Simulation summary

CaPt2GaSi in #129; TM; N(E) within ~0.2 eV of EF: 0.560 states/eV per atom